First-principles data

TaPt6Ga (space group P4/mmm) was studied in GGA-PBEsol, where its heat of formation equals -0.63 eV/atom.